Simulation summary

As measured, RhPSe (pyrite type, P213) has a density of 7.26 g/cm³ (298 K, ordered, X-ray density).
Task: estimate the GGA-PBE result for orthorhombic RhPSe (space group Pca2_1).
Answer: volumetric mass density 7.04 g cm⁻³, signed distance to the hull of all other phases (positive above) -104 meV per atom and cohesive energy 4.61 eV per atom

Q: What does r²SCAN+rVV10 give for tetragonal K6Po2Te (space group I4/mmm)?
A: The volumetric mass density is 3.09 g cm⁻³, the signed distance to the hull of all other phases (positive above) is 4 meV per atom and the cohesive energy is 2.55 eV per atom.

Task: estimate the r²SCAN result for orthorhombic MnPb8O (space group Pmmn).
Answer: magnetic moment 0.00 μB per atom

Q: What does r²SCAN give for orthorhombic VRe2C2 (space group Cmcm)?
A: The V/N is 10.6 A^3/atom.